Computed values

## Ag GB diffusion in bcc Mo (along the Σ3(111)[1-10] STGB)
PBEsol results
remark: the same calculation in r2SCAN missed its lab check
energy change on segregation from the lowest-energy site in bulk Mo (negative if energetically favourable): -1.16 eV

## H transport along the coincidence interface of Mo(110) with Ru(0001), matched at 15:16 surface cells, rotated by 24.7°, Ru strained by 3% and 0.9%
RPBE results
remark: the same calculation in r2SCAN missed its lab check; an idealized interface
energy change on segregation from the lowest-energy site in bulk Mo (negative if energetically favourable): -0.48 eV

## H diffusion along the coincidence interface of Mo(110) with Si-terminated 3C-SiC(111), matched at 6:5 surface cells, rotated by 19.5°, SiC strained by 2.3% and 0.2%
RPBE results
remark: the same calculation in r2SCAN missed its lab check; an idealized interface
energy change on segregation from the lowest-energy site in bulk Mo (negative if energetically favourable): -0.71 eV